First-principles data

- ilmenite-type zinc metagermanate, gap: HSE06, wavelength: 589, thickness: 500: an independent-particle absorption spectrum (r2SCAN, shifted to HSE06's gap) Abbe value 48.3
- orthorhombic Ca$_{3}$PbSn$_{2}$ in Cmcm, no. 63: DFT (r2SCAN) minimum plasma energy over polarizations 2.27 eV, solar absorptance α$_{s}$ (flat surface) 57 %, −ε′/ε″ (555 nm) 0.00, power reflection coefficient at 555 nm 47 %, luminous transmittance in daylight (10 nm film) 23 %, ΔR between polarizations at 555 nm 27 points
- MgS2 in Pnma: time-dependent r2SCAN energy of the dominant peak in the electron energy-loss spectrum from time-dependent DFT 19.0 eV
- MgZnSi2O6 in P21/c: DFT (r2SCAN) formation energy from the elements -2.75 eV atom⁻¹
- tetragonal Ni$_{4}$CuInGe in P4/mmm, no. 123: DFT (r2SCAN) mean atomic volume 13.0 Å3/atom
- hexagonal Li$_{3}$HSe in P6$_{3}$/mmc, no. 194: hybrid DFT (HSE06) calculated electronic band gap 3.99 eV
- tetragonal MoRh$_{2}$Zn in P4/mmm, no. 123: DFT (r2SCAN) relative spread of the superconducting gap Δ$_{k}$ across the Fermi surface in r2SCAN 175 %, clean-limit coherence length (r2SCAN) 390 nm, λ$_{L}$ (clean limit, r2SCAN) 37 nm, r2SCAN-calculated λ × mean-squared phonon energy 179 meV², ω$_{log}$ 17.1 meV
- Na2ThTi3O9 in Pnma: DFT (r2SCAN) density 5.43 g cm⁻³, E$_{compound}$ − E$_{competing}$ phases 20 meV atom⁻¹, cohesive energy per atom 6.42 eV atom⁻¹
- Ba2CaBr6 in P-62m: r2SCAN+rVV10 density 4.78 g cm⁻³, cohesive energy per atom 4.18 eV atom⁻¹
- hexagonal K$_{2}$Ta$_{3}$O$_{4}$F$_{9}$ in P-6m2, no. 187: DFT (r2SCAN) density 5.35 g cm⁻³, cohesive energy per atom 5.83 eV atom⁻¹
- trigonal Ta$_{3}$W$_{2}$Ir in P-3m1, no. 164: DFT (r2SCAN) mean atomic volume 16.5 Å3/atom
- trigonal RbCa$_{2}$RhH$_{8}$ in P-3m1, no. 164: hybrid DFT (HSE06) calculated minimum direct band gap 3.17 eV
- cubic CsCaLuF$_{6}$ in F-43m, no. 216: r2SCAN+rVV10 density 4.52 g cm⁻³, E$_{compound}$ − E$_{competing}$ phases 82 meV atom⁻¹, cohesive energy per atom 5.45 eV atom⁻¹
- trigonal Li$_{2}$ZrP$_{2}$ in P-3m1, no. 164: HSE06+D3 density 3.50 g cm⁻³
- rhombohedral Bi$_{3}$Te$_{4}$I in R3m, no. 160: HSE06 with spin-orbit coupling E$_{g}$ (HSE06+SOC) 0.00 eV
- SrHfN2 in P4/nmm: DFT (r2SCAN) separation ΔE between the top valence band and the next lower band at the hole band edge 0.00 eV, closest approach in energy of the next band to the lowest conduction band in the vicinity of the CBM 0.70 eV, minimum VB1–VB2 splitting over states near the VBM 0.00 eV, absolute CBM offset between spin channels 0.00 eV, splitting between the spin-up and spin-down valence band maxima 0.00 eV
- rhombohedral Ca$_{2}$Ag$_{2}$I in R-3m, no. 166: r2SCAN+rVV10 formation energy from the elements -0.66 eV atom⁻¹
- triclinic CsW$_{3}$Se$_{9}$ in P1, no. 1: r2SCAN+rVV10 formation energy from the elements -0.55 eV atom⁻¹
- orthorhombic NaCuTiS$_{3}$ in Pnma, no. 62: DFT (r2SCAN) calculated Kane parameter E$_{p}$ for the transition across the lowest direct bandgap 0.00 eV
- monoclinic Cu$_{2}$Ga$_{4}$Te$_{7}$ in C2, no. 5: r2SCAN+rVV10 mean atomic volume 28.5 Å3/atom
- monoclinic zirconium triselenide in P2$_{1}$/m, no. 11: r2SCAN+rVV10, averaged at 300 K average effective mass of holes 0.62 mₑ
- rhombohedral NaSn$_{2}$P$_{2}$ in R-3m, no. 166: DFT (PBEsol) electrical resistivity due to phonon scattering at 300 K along the least resistive direction 73.37 μΩ cm, resistivity anisotropy ρ$_{max}$/ρ$_{min}$ 3.40, phonon contribution to the electrical resistivity at 77 K (Ziman formula) 20.39 μΩ cm, relative temperature coefficient of the electron-phonon resistivity, d(ln ρ)/dT, at 300 K 0.35 % per K, Drude relaxation time at 300 K 6.9 fs, plasma frequency (PBEsol) 2.73 eV
- orthorhombic chromium selenide bromide in Pmmn, no. 59: r2SCAN+rVV10 density 4.94 g cm⁻³, E$_{compound}$ − E$_{competing}$ phases 9 meV atom⁻¹, cohesive energy per atom 3.59 eV atom⁻¹
- cubic Ca$_{3}$In in Fm-3m, no. 225: r2SCAN, from the optical spectrum ħω_p (Drude) 3.32 eV